DFT results

We ran r²SCAN ΔSCF on HSE06 geometries on a Si atom (bonded to 4 Si at 2.31 to 2.35 Å; 4.0 Å from the defect's centre; 4.2 Å into the Si from the interface) at a Si vacancy (charge -1; spin moment 1 μB; 0.9 Å into the Si from the interface) in a stack of SiO2 on Si(111) (remark: atoms' shifts narrowly missed their lab check; one small model of the interface; the mean of any spin-split line; the carrier is trapped on other atoms nearby; the frozen core made Si's shifts 12% too large in test molecules; not converged with the cell's size) and found that its core-level Si 2p binding-energy shift (relative to the same atom without the defect) is -0.52 eV. We ran r²SCAN ΔSCF on HSE06 geometries on a Si atom (bonded to 4 O at 1.58 to 1.62 Å; 3.8 Å from the defect's centre; 3.3 Å into the amorphous SiO2 from the other interface) at interstitial C (charge +2; 3.9 Å into the amorphous SiO2 from the interface) in a stack of SiO2/4H-SiC(11-20) stack (remark: atoms' shifts narrowly missed their lab check; one small model of the interface; includes a wider rearrangement of the stack; not converged with the cell's size; the frozen core made Si's shifts 12% too large in test molecules) and found that its core-level Si 2p binding-energy shift (relative to the same atom without the defect) is 0.18 eV. When N on C's site next to N on C's site in 4H-SiC in P63mc (4H polytype, charge 0, on the C site with 4 Si at 1.89 Å and the C site with 4 Si at 1.88 to 1.90 Å, atom: Si with 2 C at 1.84 Å, 1 N at 1.86 Å and 3 Si at 2.40 to 2.58 Å, 1.9 Å from the defect) is calculated with r²SCAN ΔSCF (remark: such values missed their lab check; the frozen core may make Si's shifts 10 to 20% too large), the core-level Si 2p binding-energy shift (relative to the same site in the perfect crystal) is -0.35 eV, the core-level Si 2p binding-energy shift (relative to the mean over Si's sites in the perfect crystal) is -0.36 eV, the initial-state part of the Si 2p shift (relative to the same site in the perfect crystal) is -0.02 eV and the final-state (screening) part of the Si 2p shift (relative to the same site in the perfect crystal) is -0.33 eV. We ran PBEsol ΔSCF on HSE06 geometries on a Si atom (bonded to 4 O at 1.58 to 1.67 Å; 2.8 Å from the defect's centre; 1.8 Å into the amorphous SiO2 from the interface) at an N vacancy with added 2 H (charge +3; 0.3 Å into the amorphous SiO2 from the interface) in a stack of SiO2/GaN(1-100) interface (remark: atoms' shifts narrowly missed their lab check; one small model of the interface; atoms move off their sites; the passivant doesn't stay bonded at the defect; a lower structure may be missing; the frozen core made Si's shifts 12% too large in test molecules) and found that its core-level Si 2p binding-energy shift (relative to the same atom without the defect) is 1.57 eV, its initial-state part of the Si 2p shift (relative to the same atom without the defect) is 1.42 eV and its final-state (screening) part of the Si 2p shift (relative to the same atom without the defect) is 0.15 eV.